## GeGa2S4 (I-4m2)
r2SCAN results
formation energy from the elements: -0.4 eV atom⁻¹

## strontium orthoplumbate (Sr2PbO4) (I4/mmm, #139), lattice parameters set to Sr2SnO4 values
HSE06 results
mean nearest-neighbour distance: 2.143 angstrom
mean distance d_avg of the 6 nearest atoms from the Pb site: 2.065 angstrom